{"formula": "monoclinic ScY2LaTe4", "sg": "P2/m", "xc": "r2SCAN+rVV10", "ω_p [eV]": 4.79, "r.m.s. Fermi speed [×10⁵ m/s]": 6.23, "λ × ρ_0 [×10⁻¹⁶ Ω m²]": 14.1, "plasma frequency along the direction where it is lowest [eV]": 4.76, "ω_p,max [eV]": 4.83, "electrical resistivity times electron mean free path (ρ·λ) for transport along the best axis [×10⁻¹⁶ Ω m²]": 13.7}
{"formula": "Ba4PIBr2", "sg": "P2/m", "xc": "r2SCAN+rVV10", "density of states at the Fermi energy including spin-orbit interaction [per eV per atom]": 0.41}
{"formula": "cubic Al20Ti2Pr", "sg": "Fd-3m", "xc": "r2SCAN meta-GGA", "absorption cross section per particle volume (C_abs/V) for a small sphere immersed in water, 400 to 700 nm [μm²/μm³]": 10, "absorption cross section per particle volume (C_abs/V) for a small sphere immersed in water, 700 to 1350 nm [μm²/μm³]": 2.1}
{"formula": "rhombohedral Zn3RhCa2", "sg": "R-3m", "xc": "r2SCAN meta-GGA", "absorption cross section per particle volume (C_abs/V) for a small sphere immersed in water, 400 to 700 nm [μm²/μm³]": 24, "absorption cross section per particle volume (C_abs/V) for a small sphere immersed in water, 700 to 1350 nm [μm²/μm³]": 4.9}
{"formula": "fibrous red phosphorus (P)", "xc": "r2SCAN+rVV10", "C24 [GPa]": -5.0, "C25 [GPa]": -0.3, "C26 [GPa]": 46.6, "C34 [GPa]": 2.7, "C35 [GPa]": -2.9, "C36 [GPa]": 1.2}
{"formula": "tetragonal Au3PtPd4", "sg": "I4/mmm", "xc": "r2SCAN meta-GGA", "magnetic polarization J [T]": 0.11, "Fermi-level spin polarization [%]": -29}
{"formula": "cubic Mn4ZnS8", "sg": "F-43m", "xc": "HSE06 hybrid DFT", "computed energy band gap [eV]": 0.00}
{"formula": "trigonal Mo4MnK4O15", "sg": "P-3", "xc": "r2SCAN+U shifted to the HSE06 gap", "n(0)": 1.91, "ε_∞": 3.65, "refractive index at 589 nm": 1.96, "birefringence in the long-wavelength limit": 0.042, "Δn(589 nm)": 0.054, "V-number": 26}